{"formula": "InAl2P3", "sg": "P3m1", "case": "(11-20) slab, t_film = 6.0 Å", "xc": "PBEsol+D3(BJ)", "electron affinity χ [eV]": 4.87}
{"formula": "Cs4HFI2", "sg": "Cmmm", "xc": "SCAN", "remark": "doubtful", "hole effective mass (harmonic mean over directions) [m₀]": 6.293}
{"formula": "Ti4AgCu", "sg": "P4/mmm", "case": "(110) slab, t_film = 4.1 Å", "xc": "MACE-MPA-0 (machine-learned potential)", "γ_surf [J m-2]": 1.53}
{"formula": "RuCS", "sg": "Pmn21", "case": "(100) slab, t_film = 5.7 Å", "xc": "PBE", "nearest-neighbor distance averaged over all atoms [Å]": 1.849, "film thickness t from the outermost nuclear positions [Å]": 5.033, "closest atom–atom distance [Å]": 1.761}
{"formula": "LiPN2", "sg": "I-42d", "case": "neutral N vacancy (V_N), simulation box of 32 atoms", "xc": "HSEsol", "remark": "doubtful", "calculated width of the largest electronic gap close to EF [eV]": 1.362}
{"formula": "Ta5Nb2C7", "sg": "C2/m", "xc": "PBEsol", "cell length a [Å]": 9.946, "length of lattice vector b [Å]": 4.435, "lattice parameter c [Å]": 7.038, "lattice parameter β (conventional cell) [deg]": 98.11}
{"formula": "PbCdSnTe3", "sg": "P3m1", "case": "neutral Te vacancy (next to 3 Pb and 3 Sn), 24-atom cell", "xc": "rSCAN", "N(E) within ~0.4 eV of EF [states/eV per atom]": 0.227}
{"formula": "Y2SSe2", "sg": "P-6m2", "xc": "PBE", "calculated direct gap Eg,dir [eV]": 1.665}